First-principles data

1. TiAuAl (I4mm), (110) facet, 10.4 Å thin film: MGGAC workfunction 4.40 eV
2. Rh₂Au₃Zn₄ (P3̄m1), Rh_Au× center (next to 6 Rh and 8 Zn), 36-atom supercell, elemental reference states: r²SCAN E_f -0.56 eV
3. Ti2NiAs (P21/m), (100) surface, 9.3 Å film: r²SCAN+rVV10 workfunction 4.22 eV
4. Ti₂PdSi₂ (P4/mbm), V_Pd× center, periodic cell with 30 atoms: GGA-PBEsol density of states within about 0.4 eV of the Fermi energy 0.649 states/eV per atom